1. p(2×2) asymmetric-dimer reconstruction of clean Si(100), surface Si atom (bonded to 3 Si, and to N of the adsorbate; 0.4 Å below the adsorbate-free surface's top heavy atom) beside intact adsorbed HNMe2, surface coverage 0.85 nm⁻²: r2SCAN+rVV10 shortest bond length Si-Si 2.36 Å, longest bond length Si-Si 2.41 Å, bond length Si-N (to the adsorbate) 1.94 Å